Relaxed structures from a DFT study of a free-standing 0.56 nm diameter [110] nanowire of OsSi (Pm-3m); 8 atoms per repeat

They can include metastable forms, forms that only their symmetry keeps from distorting, and reference structures, such as a clean host or a free molecule. Many lattices were held, and may come from another functional.

A wire (4 Os and 4 Si atoms), relaxed in PBEsol:
8
Lattice="4.1573 0 0 0 15.9 0 0 -7.95 13.7698" pbc="T F F"
Os 0 3.426 4.988
Os 2.079 4.524 4.988
Si 2.079 2.478 6.286
Si 0 5.472 6.286
Os 0 3.058 7.565
Os 2.079 4.892 7.565
Si 2.079 2.646 8.7
Si 0 5.304 8.7

A wire (4 Os and 4 Si atoms), relaxed in r2SCAN:
8
Lattice="4.1573 0 0 0 15.9 0 0 -7.95 13.7698" pbc="T F F"
Os 0 3.429 4.958
Os 2.079 4.521 4.958
Si 2.079 2.519 6.295
Si 0 5.431 6.295
Os 0 3.022 7.583
Os 2.079 4.928 7.583
Si 2.079 2.708 8.703
Si 0 5.242 8.703

A wire (4 Os and 4 Si atoms, net moment 2.6 μB), relaxed in r2SCAN:
8
Lattice="4.1573 0 0 0 15.9 0 0 -7.95 13.7698" pbc="T F F"
Os 0 3.386 5.021
Os 2.079 4.564 5.021
Si 2.079 2.463 6.256
Si 0 5.487 6.256
Os 0 3.017 7.62
Os 2.079 4.933 7.62
Si 2.079 2.618 8.643
Si 0 5.332 8.643
